Simulation summary

At the RPBE + defect scattering theory level, tetragonal tungsten disilicide (I4/mmm, No. 139) (remark: not checked against measurements; this defect holds the excess only above a site fraction of about 8e-03 at 400 °C; only the initial slope, as a whole at.% may add far less; may not be converged with the cell's size; spin-orbit coupling would change it) shows a dilute-limit residual resistivity increase per at.% of excess W, off-stoichiometry accommodated by W antisites on the Si sublattice of 57.4 μΩ-cm.

According to RPBE + defect scattering theory, tetragonal pentatungsten trisilicide (I4/mcm, No. 140) (remark: not checked against measurements; spin-orbit coupling would change it) has a residual resistivity per atomic per cent of excess W, compensated by W on 8h Si sites, infinite-dilution limit of 56.6 μΩ-cm and a specific residual resistivity of excess Si compensated by V_W on 4b sites (dilute limit) of 125 μΩ-cm.